DFT results

| formula | symmetry | method | result |
|---|---|---|---|
| CuAgF6 | P312 | DFT-r2SCAN | rms displacement along one axis at 0 K (Ag) 0.034 Å; rms displacement along one axis at 0 K (Cu) 0.038 Å; rms displacement along one axis at 0 K (F) 0.062 Å |
| laffittite (HgAgAsS3) | - | DFT-r2SCAN | rms displacement along one axis at 0 K (Ag) 0.057 Å; rms displacement along one axis at 0 K (Hg) 0.047 Å; rms displacement along one axis at 0 K (As) 0.046 Å; rms displacement along one axis at 0 K (S) 0.056 Å |
| Cr2AgYO8 | I-4m2 | DFT-r2SCAN | rms displacement along one axis at 0 K (Ag) 0.044 Å; rms displacement along one axis at 0 K (Y) 0.037 Å; rms displacement along one axis at 0 K (Cr) 0.040 Å; rms displacement along one axis at 0 K (O) 0.067 Å |
| NiIn2Se4 | P1 | r²SCAN+rVV10 | rms displacement along one axis at 0 K (Ni) 0.049 Å; rms displacement along one axis at 0 K (In) 0.043 Å; rms displacement along one axis at 0 K (Se) 0.046 Å |
| GePO3F | P2_1/c | r²SCAN+rVV10 | rms displacement along one axis at 0 K (Ge) 0.046 Å; rms displacement along one axis at 0 K (P) 0.045 Å; rms displacement along one axis at 0 K (O) 0.064 Å; rms displacement along one axis at 0 K (F) 0.069 Å |
| W2BiAgO8 | I-4 | DFT-r2SCAN | rms displacement along one axis at 0 K (Ag) 0.044 Å; rms displacement along one axis at 0 K (Bi) 0.035 Å; rms displacement along one axis at 0 K (W) 0.033 Å; rms displacement along one axis at 0 K (O) 0.063 Å |
| AgAuF6 | P312 | DFT-r2SCAN | rms displacement along one axis at 0 K (Ag) 0.042 Å; rms displacement along one axis at 0 K (Au) 0.035 Å; rms displacement along one axis at 0 K (F) 0.072 Å |
| LaO3 | Cmcm | DFT-r2SCAN | rms displacement along one axis at 0 K (La) 0.033 Å; rms displacement along one axis at 0 K (O) 0.064 Å |
| CsXeF7 | P2_13 | DFT-r2SCAN | rms displacement along one axis at 0 K (Cs) 0.053 Å; rms displacement along one axis at 0 K (Xe) 0.043 Å; rms displacement along one axis at 0 K (F) 0.079 Å |
| SnMnLi2S4 | Pc | DFT-r2SCAN | rms displacement along one axis at 0 K (Li) 0.094 Å; rms displacement along one axis at 0 K (Mn) 0.052 Å; rms displacement along one axis at 0 K (Sn) 0.040 Å; rms displacement along one axis at 0 K (S) 0.057 Å |
| AsP5 | Cm | r²SCAN+rVV10 | rms displacement along one axis at 0 K (As) 0.044 Å; rms displacement along one axis at 0 K (P) 0.052 Å |
| YTiSi2O7 | C2 | r²SCAN+U | rms displacement along one axis at 0 K (Y) 0.036 Å; rms displacement along one axis at 0 K (Ti) 0.039 Å; rms displacement along one axis at 0 K (Si) 0.040 Å; rms displacement along one axis at 0 K (O) 0.056 Å |
| CrSe2 | R3m | r²SCAN+rVV10 | rms displacement along one axis at 0 K (Cr) 0.041 Å; rms displacement along one axis at 0 K (Se) 0.041 Å |
| Al5Sb3Te3 | Pmm2 | r²SCAN+rVV10 | rms displacement along one axis at 0 K (Al) 0.055 Å; rms displacement along one axis at 0 K (Sb) 0.040 Å; rms displacement along one axis at 0 K (Te) 0.043 Å |
| η-Co3Mo3C | - | DFT-r2SCAN | rms displacement along one axis at 0 K (Mo) 0.037 Å; rms displacement along one axis at 0 K (Co) 0.040 Å; rms displacement along one axis at 0 K (C) 0.053 Å |
| Mg2P2Se6 | C2/m | r²SCAN+rVV10 | rms displacement along one axis at 0 K (Mg) 0.062 Å; rms displacement along one axis at 0 K (P) 0.046 Å; rms displacement along one axis at 0 K (Se) 0.045 Å |